HSE12s run on cubic AuSb(1 1 0) in Fm-3m, No. 225, 4.0 Å film finished: electronic density of states near the Fermi level (within about 0.2 eV) = 0.665 states/eV per atom
HSE run on rhombohedral MgPd4Sn2Y in R-3m, No. 166 finished: computed E_gap = 0.0 eV
r²SCAN run on monoclinic Au6Bi2In3Sb in Cm, No. 8 finished: alloy formation enthalpy from the R3m parent compounds InAu2Sb and InAu2Bi = 1.199 meV atom⁻¹
PET-MAD-S 1.6 (machine-learned potential) run on hexagonal CdS2Sn in P6_3mc, No. 186 finished: Voigt–Reuss–Hill shear modulus = 9.27 GPa, Young's modulus (Voigt–Reuss–Hill average) = 25.43 GPa, second-order elastic constant C11 = 48.35 GPa, second-order elastic constant C12 = 34.42 GPa, second-order elastic constant C13 = 16.56 GPa, second-order elastic constant C33 = 65.50 GPa